First-principles data

formula; symmetry; system; method; remark; result
In9Y2Mg; P4/mmm; neutral yttrium on the indium site (site 1 of 4), 24-atom supercell, referenced to the pure elements; WC; doubtful: it includes the strain energy of another functional's geometry; ΔEf -0.8 eV
Ba2UMnO6; Fm-3m; neutral U-on-Mn antisite, 40-atom cell; ωB97X; -; "calculated energy separation between the highest filled and lowest empty states 6.056 eV; total magnetization of the cell 19 μ_B; largest atomic spin magnetic moment 4.506 μ_B"
CoZr6Cl15; Im-3m; neutral copper in an interstitial position, 44-atom supercell; r²SCAN; -; "total magnetization of the cell 1.002 μ_B; largest atomic spin magnetic moment 0.447 μ_B"
SnBa2Te3; P-3m1; neutral vacancy on the tellurium sublattice (next to 6 Ba), 24-atom supercell; r²SCAN; -; "mean outward relaxation of the nearest neighbours around the defect -0.003 Å; displacement d_max of the most displaced host atom 0.040 Å"